Computed values

Calculations on Mo/Cu(111) (single adatom) with r2SCAN+rVV10 yield a shortest adatom–Cu bond length at the global-minimum site of 2.57 Å, an adatom z coordinate at its ground-state site, with the clean surface's topmost atom at z = 0 of 2.09 Å, a q_Bader at the most stable adsorption site of 0.40 e, an abs(μ_spin) on the adatom (Hirshfeld, lowest site) of 4.28 μB and an energy cost of moving from the fcc to the hcp hollow of 0.011 eV.
Calculations on a single adatom of Ru on the Rh(111) substrate capped with one pseudomorphic Cu layer with DFT (PBEsol) (remark: functionals disagree on its spin; the added element's arrangement is assumed) yield a shortest distance to an Cu atom at the transition state of the lowest-barrier hop of 2.32 Å, a hTS of the easiest hop (zero at the clean surface's outermost atom) of 1.61 Å, a QTAIM (Bader) charge at the saddle point of the lowest-barrier hop of -0.02 e and an adatom local spin magnetic moment, magnitude, by Hirshfeld analysis at the saddle of the minimum-barrier hop of 2.14 μB.